An O atom (bonded to 3 In; to 3 In and 1 Zn without the defect; 1.86 Å from the defect) at an O vacancy holding two H (charge +2; as one H on metal and a hydroxyl; the missing O was bonded to 1 In, 1 Ga and 2 Zn; nearest metals Ga at 1.8 Å, Zn at 2.1 Å, In at 2.3 Å, Zn at 2.5 Å and Zn at 3.3 Å) in amorphous InGaZnO₄ cooled from the melt at 270 K/ps was studied in r2SCAN (remark: not checked against measurements; a learned potential made the glass; without the cell's charged background, about 0.2 eV higher per unit of positive charge; with the core hole its sign may differ), where its initial-state O 1s binding-energy shift (relative to its element's mean in the defect-free film) equals -0.06 eV and its initial-state O 1s binding-energy shift (relative to the same atom without the defect) equals 0.14 eV.